DFT results

amorphous InGaZnO4 of low density (5.53 g/cm³), O atom (bonded to 1 In, 1 Ga and 2 Zn at 1.91 to 2.23 Å), defect-free, quenched sample 4
functional: LAK on r2SCAN geometries
remark: such values missed their lab check; a learned potential made the glass
quadrupole coupling C_Q of ¹⁷O: 1.74 MHz